DFT results

BiCa₂O₆Pb (space group No. 146), biaxially strained by -1.5% in the (101̄0) plane by r²SCAN -> density of states within about 0.2 eV of the Fermi level 0.189 states/eV per atom, energy relative to the unstrained cell 3.926 meV/atom, mean in-plane stress, positive in tension -2.639 GPa